{"compound": "Zn₂SnAs₃", "space_group": "Cm, #8", "method": "MVS", "N(E) within ~0.2 eV of E_F [states/eV per atom]": 0.411}
{"compound": "Co₅Ir", "space_group": "P4/mmm, #123", "method": "LDA", "N(E) within ~0.2 eV of E_F [states/eV per atom]": 1.356, "spin polarization near E_F [%]": -30.91, "largest on-site spin moment [μB]": 1.597, "μ_orb of the most magnetic element [μB]": 0.069}
{"compound": "CdTi₂Mo", "space_group": "P4/mmm, #123", "method": "r²SCAN", "N(E) within ~0.2 eV of E_F [states/eV per atom]": 0.864, "Fermi-surface average of v_F [10⁵ m/s]": 3.061}
{"compound": "Sc2InO", "space_group": "R-3m", "system": "at 1.5 GPa", "method": "r²SCAN", "N(E) within ~0.2 eV of E_F [states/eV per atom]": 0.295, "Fermi-surface average of v_F [10⁵ m/s]": 5.076}